Computed values

| Formula | Symmetry | Method | Remark | Result |
|---|---|---|---|---|
| Ti4SnSiC2 | P-6m2, no. 187 | PET-OMat-S (machine-learned potential) | - | atomic volume 14.0 Å^3/atom |
| Zr3Mn2Pd | P4/mmm | LAK | doubtful: the average over energy may be far from the value at the Fermi level itself, and can even change the other way | average DOS within approximately ±0.2 eV of the Fermi level 0.293 states/eV per atom |